DFT results

kappa-phase Zr9Mo4Ni was studied in DFT-r2SCAN, where its real dielectric function ε1(633 nm) equals -3.3 and its imaginary part of the relative permittivity at 633 nm equals 27. Within r2SCAN+U, SrNiTi(PO4)3 in R3 is found to have an energy above the hull (EAH) of 66 meV/atom and a volumetric mass density of 3.55 g/cm³. Ba3Bi2CdO9 in P-3m1 was studied in DFT-r2SCAN, where its theoretical Eg (with SOC) equals 0.00 eV. Within r2SCAN+rVV10, MgCl2·H2O in Pnma is found to have a me* (DOS) of 0.40 m_e, a conduction band effective density of states Nc at 300 K of 6.3e+18 cm^-3, an energy of the next conduction band above the lowest one of 1.28 eV, a valence-band hole effective mass of 3.6 m_e, a valence-band density-of-states effective mass of 7.0 m_e and an effective valence band density of states (300 K) of 4.7e+20 cm^-3. AgAlSiO4 in R3c was studied in DFT-r2SCAN, where its energy separation ΔE to the next valence band equals 0.00 eV. Within r2SCAN+rVV10, CrTe2 (chromium ditelluride) in P6_3mc is found to have a first-neighbor distance r(Cr–Te) of 2.70 Å. CaIn2ZrO6 in R3 was studied in r2SCAN shifted to the HSE06 gap, where its long-wavelength refractive index equals 1.97, its high-frequency relative permittivity equals 3.89, its refractive index at 589 nm equals 2.01, its optical birefringence (λ → ∞) equals 0.046, its birefringence (λ = 589 nm) equals 0.050 and its constringence equals 33. SrSnSi in C2/m was studied in DFT-r2SCAN, where its N(EF) equals 0.14 per eV per atom. Within DFT-r2SCAN, Y6TcO12 in R-3 is found to have a m* of holes parallel to the (001) plane of 30 m_e and a hole eff. mass (c direction) of 3.3 m_e. Within DFT-r2SCAN, La2Ir2In in P4/mbm is found to have an interband contribution to ε2 at 0.5 eV of 57, an interband contribution to ε2 at 0.75 eV of 57, an interband contribution to ε2 at 1 eV of 45, an interband contribution to ε2 at 1.25 eV of 37, an interband contribution to ε2 at 1.5 eV of 33 and an interband contribution to ε2 at 2 eV of 22. Within DFT-r2SCAN, Sr11Mg2Si10 in C2/m is found to have a shortest Si–Si bond length of 2.45 Å, a first-neighbor distance r(Mg–Si) of 2.80 Å and a first-neighbor distance r(Sr–Si) of 3.18 Å. Within DFT-r2SCAN, Ca2Pt4ZnSi3 in P-4m2 is found to have a real dielectric function ε1(633 nm) of -9.6 and an imaginary part of the relative permittivity at 633 nm of 13. Within DFT-r2SCAN, MnPd5Cu4 in P4/mmm is found to have an atomic volume of 13.5 Å³ per atom. Na6HgCl8 in Fm-3m was studied in DFT-r2SCAN, where its elastic constant C11 equals 45.7 GPa, its elastic constant C12 equals 11.3 GPa and its elastic constant C44 equals 11.3 GPa. CrRh5Ga4 in Pmmm was studied in DFT-r2SCAN, where its Ga 4p electron count per atom (filled states) equals 2.1 and its band center ε_4p − EF of occupied Ga states equals -4.73 eV. Within DFT-r2SCAN, EuY2Cu2Al7 in R-3m is found to have an electric field gradient Vzz at Eu of 6.06 ×10²¹ V/m², a Eu quadrupolar asymmetry parameter ηQ of 0.02, an unsigned quadrupole coupling constant (QCC) of Eu of 132 MHz, a highest pure quadrupole resonance frequency of europium of 39.7 MHz, an electric field gradient Vzz at Y of 1.43 ×10²¹ V/m² and an Y quadrupolar asymmetry parameter ηQ of 0.07.